AgAl3P2Se2 in P-4m2 by DFT-LDA => me* 0.39 m_0
CsBiSTe in #160 by r2SCAN meta-GGA => me* 0.19 m_0
MgCdZn₂Te₄ in #8 by GGA-PBEsol => me* 0.09 m_0
Ca₂SnTe₃ in #164 by GLLB-SC => me* 0.26 m_0
Al4P2AsSb in R3m by r2SCAN+D3(BJ) => me* 0.34 m_0
Be₂Ge₂P₃Sb in #5 by HISS+SOC => me* 0.33 m_0
AgBSiO4 in I-4 by GGA-PBEsol => me* 0.49 m_0
Mg4Cl3FAt4 in I-42m by r2SCAN+D3(BJ) => me* 0.22 m_0